DFT results

DFT-PBEsol predicts that Ca2AuN (R3m) has a K0 of 62 GPa. PET-OMat-S (machine-learned potential) predicts that Ni2CuAl (I4/mmm, no. 139) has a K0 of 167 GPa. PET-OMAD-S (machine-learned potential) gives Sc2RuAl (Fm-3m) a K0 of 113 GPa. DFT-PBEsol predicts that ordered CuScS1.5Te0.5 (C2, no. 5) has a K0 of 77 GPa. DFT-PBEsol predicts that CsAg2ScP2O8 (P-3m1, no. 164) has a K0 of 83 GPa. PET-OMAD-S (machine-learned potential) predicts that Ba2CuAu (P63/mmc, no. 194) has a K0 of 23 GPa. MACE-MPA-0 (machine-learned potential) gives SnZrSi2O7 (C2, no. 5) a K0 of 116 GPa. PET-OMat-S (machine-learned potential) predicts that RbVOBr3Cl (P1, no. 1) (remark: doubtful: it relaxed to a cell whose proportions differ from the given one's by over 8%) has a K0 of 5 GPa. MACE-MPA-0 (machine-learned potential) gives Hf6Ga2C (P4/mmm, no. 123) a K0 of 138 GPa. DFT-PBEsol predicts that VNiSi (C2/m, no. 12) has a K0 of 205 GPa. DFT-PBEsol predicts that Al2BiSbO8 (Cmmm, no. 65) has a K0 of 199 GPa. DFT-PBEsol predicts that NiCu2Al3 (Cmmm, no. 65) has a K0 of 148 GPa. PET-OMAD-S (machine-learned potential) predicts that Cu3PS4 (P-43m) has a K0 of 94 GPa. DFT-PBEsol predicts that LuAlSi2 (P-3m1, no. 164) has a K0 of 88 GPa. DFT-HSE06 predicts that Pt5AlSn (P4/mmm, no. 123) has a K0 of 201 GPa. PET-OMat-S (machine-learned potential) gives Zr2TiFe3 (R-3m, no. 166) a K0 of 125 GPa.